DFT results

Crystal	Symmetry	Case	Functional	Remark	Result
α-quartz silicon dioxide	-	Pb substituting for Si, lowest formation energy configuration for each q	hybrid DFT (HSE06)	a doubtful state; it may have changed its form; not checked against measurements	change in formation energy at -2% biaxial strain in the (001) plane (charge -2, Fermi level at the valence band top) 303 meV
4H-silicon carbide	P6$_{3}$mc	complex of B substituting for C and a F interstitial defect, lowest formation energy configuration for each q	hybrid DFT (HSE06)	it may have changed its form; a charge isn't stable at this strain; not checked against measurements	change in formation energy at -2% biaxial strain in the (001) plane (charge +2, Fermi level at the valence band top) 942 meV
wurtzite GaN	P63mc	Pd on Ga's site, in its lowest form at each charge	hybrid DFT (HSE06)	a doubtful electronic state; it may have changed its form; not checked against measurements	change in formation energy at -2% biaxial strain in the (001) plane (charge -1, Fermi level at the valence band top) 60 meV
rhombohedral perovskite lanthanum aluminum oxide	-	complex of a H interstitial defect and a H interstitial defect, lowest formation energy configuration for each q	hybrid DFT (HSE06)	rough, as the host's stress is far from linear; it may have changed its form; not checked against measurements	change in formation energy at -2% biaxial strain in the (001) plane (charge 0) 235 meV; change in formation energy at +1% strain under uniaxial stress along [100] in the most favourable orientation (charge 0) -36 meV
rutile SnO2	P42/mnm	vacancy of O, in its lowest form at each charge	hybrid DFT (HSE06)	the supercell may bias an open shell's anisotropy; a charge isn't stable at this strain; not checked against measurements	change in formation energy at -2% biaxial strain in the (001) plane (charge +1, Fermi level at the valence band top) -37 meV
monoclinic gallia	-	complex of Al substituting for Ga and an O self-interstitial, lowest formation energy configuration for each q	hybrid DFT (HSE06)	it may have changed its form; not checked against measurements	change in formation energy at -2% biaxial strain in the (001) plane (charge -2, Fermi level at the valence band top) 73 meV; change in formation energy at +2% biaxial strain in the (001) plane (charge -2, Fermi level at the valence band top) -443 meV